Simulation summary

r²SCAN gives Zr₆Nb (R3̄, rhombohedral) (remark: without LO-TO splitting) a highest-frequency Γ mode without LO–TO splitting of 166 cm⁻¹.

MN15-L predicts that Y₂ZnGeO₆ (R3, rhombohedral) has a conduction-band effective mass of 0.50 m0.

rVV10 gives HfZr₄S₃Se₇ (P3m1, trigonal) a C33 of 43.48 GPa, a C44 of 10.68 GPa and a Poisson's ratio (Voigt–Reuss–Hill average) of 0.240.

HSE predicts that RbLiZnF₆ (P312, trigonal) (uniaxial strain ε = +1.5% along [0001]) (remark: without LO-TO splitting) has a highest-frequency Γ mode without LO–TO splitting of 472 cm⁻¹.

r²SCAN predicts that NiPdZn₂As₂ (P4̄m2, tetragonal) (uniaxial strain ε = -1.5% along [100]) has a lowest Γ-point phonon frequency excluding acoustic modes (imaginary reported as negative) of 66.55 cm⁻¹.

r2SCAN+SOC gives BaCuAlSi2 (I-4m2) (+1.6% uniaxial strain along [001]) an electronic DOS in a window of about ±0.2 eV centered on the Fermi energy of 0.219 states/eV per atom, an energy relative to the unstrained structure of 1.611 meV per atom and a uniaxial stress (+ tensile, − compressive) of 1.486 GPa.

BLYP predicts that Au₂NiSn (P4/mmm, tetragonal) has an electronic DOS in a window of about ±0.2 eV centered on the Fermi energy of 0.848 states/eV per atom and a mean Fermi speed of 3.851 10⁵ m/s.

r²SCAN predicts that Al7Sn3 (C2/m) (remark: without LO-TO splitting) has a highest-frequency Γ mode without LO–TO splitting of 248 cm⁻¹.

r²SCAN predicts that Hf₂PtAl₃ (Cmmm, orthorhombic) (in the Ti₂PtAl₃ lattice) has an electronic DOS in a window of about ±0.2 eV centered on the Fermi energy of 0.464 states/eV per atom.

HSE predicts that Ca₂AgIn (P4/mmm, tetragonal) has a calculated electronic band gap of 0.00 eV.

PET-MAD-S 1.6 (machine-learned potential) gives Na₂ZnGeSe₄ (Pc, monoclinic) a K_0 of 20 GPa.

HSE predicts that TiTa₂Ru (F4̄3m, cubic) (at 9 GPa) has a calculated electronic band gap of 0.00 eV.